First-principles data

According to r²SCAN, monoclinic Y2O4 [C2/m, #12] has a lattice thermal conductivity along a at 600 K by the Boltzmann equation in r2SCAN of 8.27 W/(m K), a lattice thermal conductivity along b at 600 K by the Boltzmann equation in r2SCAN of 8.40 W/(m K), a lattice thermal conductivity along c at 600 K by the Boltzmann equation in r2SCAN of 7.29 W/(m K), a free path beyond which half of the heat is carried at 600 K by the Boltzmann equation in r2SCAN of 17.6 nm, a mean lattice thermal conductivity with one isotope of each element at 600 K by the Boltzmann equation in r2SCAN of 8.03 W/(m K) and a share of the heat-carrying phonons' scattering that is by four-phonon collisions at 600 K by the Boltzmann equation in r2SCAN of 7.1 %.
At the r²SCAN level, rhombohedral ZrSrP2 [R-3m, #166] (remark: without scattering by electrons; metallic, and in good metals electrons carry most of the heat; the lattice part leaves out scattering by electrons, so may be too high) shows a lattice thermal conductivity along a at 600 K by the Boltzmann equation in r2SCAN of 4.38 W/(m K), a lattice thermal conductivity along b at 600 K by the Boltzmann equation in r2SCAN of 4.38 W/(m K), a lattice thermal conductivity along c at 600 K by the Boltzmann equation in r2SCAN of 4.30 W/(m K), a mean lattice thermal conductivity with one isotope of each element at 600 K by the Boltzmann equation in r2SCAN of 4.40 W/(m K) and a lattice thermal conductivity in its best direction at 600 K by the Boltzmann equation in r2SCAN of 4.38 W/(m K).